| Compound | Space group | Case | Functional | Remark | Isotropic hyperfine interaction constant A_iso for ⁸⁷Sr [MHz] | Dipolar hyperfine coupling constant T of ⁸⁷Sr (A∥ = a_iso + 2T) [MHz] |
|---|---|---|---|---|---|---|
| monoclinic ZrO2 | P21/c | Sr on Zr's site, charge -1, spin 1/2, about C1 symmetry, nucleus: Sr with 7 O at 2.29 to 2.49 Å, part of the defect, 2.38 Å from the atom with the most spin | HSE06 hybrid DFT | this charge is never the stable one; the isotropic part lacks core polarization | -16.7 | -5.26 |